Calculations on the reaction Ni(acac)2* → Ni(acac)* + acac* on Al/Ni-terminated NiAl(110) precovered with 11.0 H per nm² (1.64 nm² cell, acac: acetylacetonate) with harmonic transition-state theory on RPBE//rev-vdW-DF2 (remark: the saddle has no imaginary mode on a rigid slab; DFT didn't follow the whole path; the saddle is mainly another motion than the bond's breaking; may be too fast, as any rise to the separated fragments isn't counted; the reactant is unbound in this method, so this means little) yield a 200 °C forward rate constant, log10(k/s⁻¹) of 8.9, a 300 °C forward rate constant, log10(k/s⁻¹) of 9.7 and a 400 °C forward rate constant, log10(k/s⁻¹) of 10.2.

Calculations on interstitial lithium complexed with iron substituting for gallium in wurtzite gallium nitride (charge 0, spin 2, about Cs symmetry, nucleus: Ga with 4 N at 1.92 to 2.00 Å and 1 Li at 2.36 Å, 3.39 Å from the atom with the most spin, mean of 2 alike) with PBEsol on HSE06 geometries (remark: the isotropic part lacks core polarization) yield an A_iso(⁶⁹Ga) of 7.32 MHz and a ⁶⁹Ga anisotropic hyperfine parameter b (A∥ = a + 2b) of 0.65 MHz.

Calculations on a single In atom adsorbed at the B step edge (triangular microfacet) of Pt(111) with GGA-PBEsol (remark: the same calculation in r2SCAN+rVV10 missed its lab check on barriers) yield a diffusion barrier for hops on the terrace above the step of 0.119 eV, a diffusion barrier for hopping along the lower step edge of 0.296 eV, an E_a for step descent by hopping (initial state at the upper step edge) of 0.220 eV, a Schwoebel barrier for hopping over the step edge (descent saddle less terrace saddle) of 0.159 eV, an E_a for step descent by exchange (initial state at the upper step edge) of 0.829 eV and a step-edge (Ehrlich–Schwoebel) barrier for interlayer exchange, descent saddle minus terrace saddle of 0.768 eV.

Calculations on CH₂C* → CH₂* + C* on aluminum/copper-terminated θ-CuAl₂(101) with harmonic transition-state theory on rev-vdW-DF2 (remark: this method missed its lab check on barriers; the surface itself rearranges) yield a 200 °C forward rate constant, log10(k/s⁻¹) of -3.6, a 300 °C forward rate constant, log10(k/s⁻¹) of -0.6, a 400 °C forward rate constant, log10(k/s⁻¹) of 1.4 and a log10 of the reverse rate coefficient in s⁻¹ per surface site at 300 °C, for unit coverages of the reacting species of 2.7.

With r²SCAN+rVV10, we obtain for the etch step *TiF + HF(g) → *TiF-F + H (on 1 O) (HF splitting its H-F bond) on fluorinated anatase TiO₂ (001) with terminal F at 4.7 atoms per nm² (lateral cell area of 1.28 nm²) (remark: the saddle covers only a later part of the step) a zero-point energy contribution to the activation energy from the adsorbed state of -0.06 eV and a ΔZPE of the transition state relative to the separated reactants of -0.01 eV.

With r²SCAN+rVV10, we obtain for the reaction Mg-O-H* + AlMe3 → Mg-O-AlMe2* + CH4 (next cycle's ligand exchange; following O-H* + MgCp2 → O-Mg(C5H5)* + CpH and then O-Mg(C5H5)* + H2O → O-Mg(OH)* + CpH; the grafted Mg is bonded to two O and one OH of the surface) on α-cristobalite SiO₂(101) surface with 4.9 single silanol groups/nm² (periodic cell with a 1.63 nm² cross section) (remark: the reference surface relaxed to a lower form; the starting fragment isn't quite the equation's; the surface rearranged as it relaxed) an energy of the slab's highest occupied state with respect to vacuum prior to reaction of -7.03 eV, an energy of the slab's lowest unoccupied state relative to the vacuum level before reaction of -1.30 eV and an outward dipole moment of the cell at the transition state relative to the unreacted surface of -0.22 e Å.

With transition-state theory on ωB97M-V//r²SCAN+rVV10, we obtain for the reaction Ge-H* + ZrCl4 → Ge-Cl* + ZrHCl3 (ligand's swap with surface hydrogen) on Ge(100)-(2×1), with one H on each dimer atom (1.28 nm² cell) (remark: not checked against measurements; the products lie above the transition state) a common logarithm of the rate constant in s⁻¹ for the adsorbed reactant to cross the barrier at 300 °C of 0.6 and a common logarithm of the rate constant in s⁻¹ for the adsorbed reactant to cross the barrier at 400 °C of 2.4.

Calculations on interstitial H (charge -1; 2.9 Å into the GaN from the interface at the Ga face (0001) of GaN; nearest its centre are H at 0.0 Å, Ga at 1.8 Å and Ga at 1.8 Å) in a stack of coherent epitaxial film of Al₀.₂₅Ga₀.₇₅N on the (0001) surface of GaN with PBEsol on HSE06 geometries (remark: atoms' shifts narrowly missed their lab check; one small model of the interface; the alloy is an ordered stand-in) yield a defect-induced ΔE_B(Ga 2p) (initial state, averaged over 3 atoms 1.8 Å from the defect center) of -0.65 eV, a defect-induced ΔE_B(N 1s) (initial state, averaged over 3 atoms 2.3 Å from the defect center) of -0.49 eV, a defect-induced ΔE_B(N 1s) (initial state, averaged over 3 atoms 2.4 Å from the defect center) of -0.72 eV, a defect-induced ΔE_B(Ga 2p) (initial state, averaged over 3 atoms 2.6 Å from the defect center) of -0.31 eV and a defect-induced ΔE_B(Ga 2p) (initial state, averaged over 4 atoms 3.8 Å from the defect center) of -0.41 eV.

Calculations on gallium substituting for aluminum complexed with carbon substituting for aluminum in α-alumina (charge +2, spin 1/2, about C1 symmetry, nucleus: Al with 5 O at 1.80 to 1.94 Å, 1.88 Å from the atom with the most spin) with DD-PBE0 on HSE06 geometries yield a ²⁷Al nuclear quadrupole coupling constant (NQCC) of 5.58 MHz and a Voronoi spin population of the atom of -0.004 electrons.

With RPBE, we obtain for a non-defective Ga-O bond near the SiO₂-on-GaN interface (polar faces) (0.0 Å into the GaN from interface 1, the Ga face, (0001), of GaN against SiO2, total charge 0, reaction: Ga-O + H2 → Ga-H + H-O) (remark: one path at one site in one model; an end point may not be fully relaxed; not checked against measurements) a forward barrier height of 0.16 eV, a reverse barrier of 0.95 eV and a ΔE_rxn of -0.79 eV.

With ωB97M-V/SMD//B3LYP-D4, we obtain for the third transition state in the aqueous oxidation of the Si-H bond of SiF3-H by ClO⁻ (3 further explicit waters, etchant at 1 mol/L, multistep oxidation; at this point: H-O forms, Si-H breaks and O-Cl breaks) a Wiberg bond index of the Si–H bond to the leaving group of 0.50, a central Si atomic charge (IAO) of 1.81 e and a charge of the departing H atom in the intrinsic atomic orbital basis of -0.17 e.

With optB86b-vdW on r²SCAN geometries, we obtain for interstitial manganese in hexagonal ZrB₂ (zirconium diboride) [P6/mmm] (remark: not checked against measurements; may not be converged with the cell's size; it pushes an atom of B off its site) a solution energy of Mn relative to bulk Mn of 7.86 eV.

Calculations on rhenium substituting for gallium in monoclinic gallium oxide (charge +4, on the Ga site with 4 O at 1.84 to 1.87 Å, atom: O with 1 Re at 1.74 Å, 1.7 Å from the defect) with r²SCAN yield a ground-state partial charge on oxygen from Bader analysis of -0.91 e and a Δq_Bader(O) relative to the pristine bulk of 0.40 e.

With HISS + transition-state theory with a kT/h prefactor, we obtain for a regular Si–Si linkage near the (001) Si/SiO₂ interface (model #3) (1.6 Å into the Si from interface 1, total charge 0, reaction: Si-Si + HCl → Si-Cl + H-Si) (remark: one path at one site in one model; more than one step, with one saddle converged; not checked against measurements) a common logarithm of the forward rate coefficient in s⁻¹, with zero-point correction, at 125 °C of -6.9, a common logarithm of the forward rate coefficient in s⁻¹, with zero-point correction, at 400 °C of 1.4, a log10 k_−1 (k_−1 in s⁻¹, reverse step, ZPE-corrected) at 125 °C of -0.6 and a log10 k_−1 (k_−1 in s⁻¹, reverse step, ZPE-corrected) at 400 °C of 5.2.

With PBE0-D3(BJ)/SMD//B3LYP-D4, we obtain for the aqueous cleavage of the Ga-N bond of GaCl2(H2O)-NHGa(OH)2(H2O) (a cluster model of GaN) by water (3 further explicit waters, in pure water, hydrolysis) (remark: this method missed its lab check; the metal has fewer neighbors than in many solids, so may react far more easily than its film; the metal may hold too few waters; ωB97M-V's barriers on metals are below measured ones; forms with a further bridge, which can be much lower, were left out) an effective activation Gibbs energy at 25 °C (maximum rise above the lowest preceding minimum, reactants included) of 53.4 kJ mol⁻¹ and a log₁₀(k_TST/s⁻¹) per bond (pure H₂O, 25 °C) of 3.4.

With HSE06 on r²SCAN+rVV10 geometries, we obtain for zinc blende BeO with Zn on 4.17% of the cation sites (stress-free, one quasi-random Be46Zn2O48 cell) (remark: not checked against measurements) an energy relative to the wurtzite phase of 15.2 meV per formula unit.